With HSE06 on r²SCAN geometries, we obtain for an In atom (bonded to 6 O at 2.07 to 2.64 Å) in low-density a-InGaZnO4 model with ρ = 5.24 g·cm⁻³ (defect-free, melt-quenched sample 3) (remark: such values missed their lab check, which had only other elements; a learned potential made the glass) a ¹¹⁵In quadrupolar coupling constant C_Q of 236 MHz.
Calculations on the reaction CCHO* → CCO* + H* on Mo(111) with rev-vdW-DF2 yield a carbon-hydrogen distance in the activated complex (bond being broken) of 1.49 Å, a ν‡ (magnitude of the imaginary frequency, fixed slab) of 695 cm⁻¹, a q_ads(TS), net Bader charge of -1.83 e and a ΔZPE‡ (forward) of -0.14 eV.
With r²SCAN, we obtain for an O atom (bonded to 3 Ga; 2.74 Å from the defect) at interstitial H (charge +1; as a hydroxyl; nearest metals Ga at 2.3 Å, Ga at 2.6 Å, Ga at 2.6 Å, Ga at 2.7 Å and Ga at 2.9 Å) in amorphous In-Ga oxide (In:Ga = 1:5) (remark: not checked against measurements; a learned potential made the glass; without the cell's charged background, about 0.2 eV higher per unit of positive charge; with the core hole its sign may differ) an initial-state O 1s core-level shift (CLS) from the mean O binding energy in the defect-free film of 0.02 eV and a defect-induced initial-state shift in the O 1s binding energy of the same atom of 0.00 eV.
Calculations on Ge (Fd-3m) with As on 1.85% of the Ge sites (8.1×10²⁰ cm⁻³) (periodic array of neutral dopants, at the undoped r2SCAN lattice, no spin-orbit coupling, conduction band edge taken at L) with LAK on r²SCAN geometries (remark: not checked against measurements) yield a carrier group velocity at the Fermi surface divided by that of the pristine host band, corrected for the array's zone folding of 0.98, an unfolded spectral weight at the Fermi level of 88 %, an As band character at EF of 7.4 % and a fraction of the band on the replaced host atom prior to doping, at the Fermi surface of 1.9 %.
With PBE0-D3(BJ)//ωB97X-D3(BJ), we obtain for the gas-phase ion-pair formation e⁻ + Ru(allyl)Cl(CO) → Ru(allyl)(CO)⁺ + Cl⁻ + e⁻ (remark: not checked against measurements) a minimum energy thermochemically required for the reaction at 0 K of 7.46 eV.
Calculations on interstitial O in amorphous In-Zn oxide (In:Zn = 5:1) (at a site where it rests at charge 0 as a peroxide ion, with O bonded to Zn at 1.98 Å, Zn at 2.05 Å, In at 2.22 Å, and O bonded to Zn at 2.01 Å, In at 2.42 Å, In at 2.44 Å) with HSE06 (remark: a learned potential made the glass; not checked against measurements, and a related check on crystals missed; a single hole may be bound too weakly; one site in one model; includes a lasting rearrangement of the glass) yield a defect correlation energy U_eff of -1.07 eV.
Calculations on single Na atom on freestanding 1H-MoTe2 monolayer with an Te divacancy formed by removing the top and bottom Te atoms of one column (at the first-order saddle point of the penetration path) with r²SCAN+rVV10 yield a distance from the sheet's mid-plane of 0.00 Å, a QB(Na) of 0.78 e, a Hirshfeld magnetic moment of Na of 0.01 μB, a total spin moment of the cell of 1 μB, a shortest sodium–molybdenum distance of 2.75 Å and a shortest sodium–tellurium distance of 3.22 Å.
Calculations on Te-doped GaAs (F-43m, 8.1×10²⁰ cm⁻³, 3.7% of As sites substituted) (periodically doped with neutral impurities, r2SCAN cell parameters from before doping) with r²SCAN (remark: rough, as the carriers share unlike valleys) yield a mean stress-free linear lattice strain of 0.570 % and a lattice strain Δa/a0 normalised by the number of dopant atoms per unit volume of 7.00 Å³.
With r²SCAN, we obtain for Ta-site Au in amorphous Ta50N32O18 (sample mean, one value per site) (remark: a learned potential made the glass) a QB(Au) of -0.69 e, a Bader region volume of the Au atom of 19.1 Å³, an Au magnetic moment of 0.0 μB and a dNN of Au of 2.30 Å.
With B2GP-PLYP-D3(BJ)//ωB97X-D3(BJ), we obtain for the gas-phase dissociative electron attachment e⁻ + AlH3 → AlH2⁻ + H (remark: not checked against measurements) a minimum energy thermochemically required for the reaction at 0 K of 2.58 eV.
Calculations on a rutile (100) TiO2/GeO2 SL (layers alternately 3 and 3 cation planes thick, unstressed cell, SG P2/m) with r²SCAN+rVV10 (remark: not checked against measurements) yield a VBM O fraction of 0.99, a Ti character of the CBM of 0.81, a Ge character of the CBM of 0.10 and an O character of the CBM of 0.09.
Calculations on gaseous CF3SF5 (name: trifluoromethylsulfur pentafluoride) with ωB97M-V without VV10//ωB97X-D3(BJ) (remark: not checked against measurements) yield an orientationally averaged static electronic polarizability of 6.80 Å³.
With ωB97X-D3(BJ), we obtain for gaseous CuBr⁺ (doublet, cation of: copper monobromide) a zero-point vibrational energy of 0.014 eV and a harmonic wave number ν̃_harm of 232 cm⁻¹.
Calculations on the Ta_{Si} defect in 4H-carborundum in P6_3mc (polytype 4H, cubic (k) Si site, charge state +1, N_def = 1E20 cm^-3, direction-averaged, carrier scattering of phonons omitted) with PBEsol (partly with r²SCAN force constants) + T-matrix and Boltzmann transport (remark: the same calculation in r2SCAN missed its lab check on dopants that give free carriers; the defect's scattering is probably a little low; from a small supercell, whose images affect the defect strongly) yield a kL (T = 200 K) of 169 W/m·K, a kL (T = 400 K) of 101 W/m·K and a kL (T = 600 K) of 74.1 W/m·K.
Calculations on CHNH* on Ir(111) with rev-vdW-DF2 (remark: this method missed its lab check) yield a formation energy relative to CH4(g), NH3(g) and H2(g) of 0.83 eV.
With r²SCAN+rVV10//rev-vdW-DF2, we obtain for the reaction CH2C(C)CHCHC* → CHCHC* + CH2CC* on Sc/Si-terminated ScSi(010) (axes c < a < b) (remark: not checked against measurements) a reaction energy for separately adsorbed reactants and products of 0.36 eV.
Calculations on an O atom (bonded to 3 W of the surface; one of 2 alike) of reacted O2 (split into 2 × O (on W)) on bare W(110) (coverage 0.88 per nm²) with r²SCAN ΔSCF on r²SCAN+rVV10 geometries (remark: not checked against measurements; other products may be lower) yield a ΔBE(O 1s) vs. O bonded to 2 H in gas-phase H2O, after adding the work function Φ of the adsorbate-free surface of -4.48 eV, an initial-state O 1s CLS vs O bonded to 2 H in H2O(g), after adding Φ of the adsorbate-free surface of 1.42 eV and an O 1s binding-energy shift due to final-state effects, relative to oxygen bonded to 2 hydrogen atoms in gaseous H2O, after adding the work function of the surface without adsorbates of -5.90 eV.
Calculations on the Co_{Ga} defect in gallium(III) nitride (spin magnetic moments of 4 and 3 μB in charge states 0 and -1, respectively) with HISS (remark: from an extrapolated curve; such barriers missed their lab check, and real ones can be far lower) yield a classical hole capture barrier at charge -1 from the configuration coordinate diagram of 0.37 eV.
Calculations on the aqueous cleavage of the Si-B bond of Si(OH)3-BH3⁻ (a cluster model of boron-doped silicon) by OH⁻ (with 3 extra water molecules treated explicitly, 1 mol L⁻¹ etchant, via a dissociative pathway) with B3LYP-D4/C-PCM (remark: this method missed its lab check; continuum solvation is poor at so high a charge) yield a Gibbs energy change at 25 °C on going from the structure at the foot of the ωB97M-V barrier to the one at its top of 133.1 kJ mol⁻¹.
Calculations on Ca-substituted perovskite BaZrO3 (1 Ca on Ba sites per 8 formula units) (stress-free, space group Pm, pseudocubic axes a ≤ b ≤ c) with LDA (remark: not checked against measurements) yield a lattice parameter a of 4.121 Å, a lattice parameter b of 4.127 Å, a unit-cell edge length c of 4.153 Å, a cell volume divided by the number of formula units of 70.63 Å³, a mean angle subtended at a shared anion by adjacent octahedral cations of 167.3 ° and a largest deviation of α, β or γ from 90° of 0.1 °.
Calculations on near-interface regular oxygen atom, a-HfO2 on a-In2O3 (5.5 Å into the amorphous HfO2 from interface 2, total charge +1, reaction: O-H → H on another O, sought towards the channel's middle) with r²SCAN + harmonic transition-state theory (remark: one path at one site in one model; the reactants have a lower arrangement; only H's modes are counted; no tunnelling; not checked against measurements) yield a forward H/D kinetic isotope effect at 125 °C of 3.6 and a forward H/D kinetic isotope effect at 400 °C of 2.3.
Calculations on 3L MoS2/WS2/MoS2 (AbA BcB CaC, bottom → top) (bottom-up stacking notation, uppercase anions, strained into a commensurate 1×1 cell) with r²SCAN+rVV10 (remark: not checked against measurements) yield a transferred electron density Δn from layer 1 (lower) to layer 2 (upper) of 0.67 ×10¹² cm⁻² and a transferred electron density Δn from layer 2 (lower) to layer 3 (upper) of 2.71 ×10¹² cm⁻².
Calculations on gaseous Ru(Me-amd)(CO) (name: carbonyl(N,N'-dimethylacetamidinato)ruthenium) with ωB97M-V//ωB97X-D3(BJ) (remark: not checked against measurements; spin-contaminated) yield an EA_vert of 0.59 eV.
Calculations on the reaction Mg(PEt3)2* + 2 Cl* → Mg vacancy + MgCl2(PEt3)2(g) at a top Mg atom (originally bonded to 5 Cl) on (10-14)-oriented MgCl2 surface (A = 1.56 nm² per surface cell) with rev-vdW-DF2//r²SCAN+rVV10 (remark: not checked against measurements; a state may be metastable) yield an etch product desorption energy of 2.11 eV.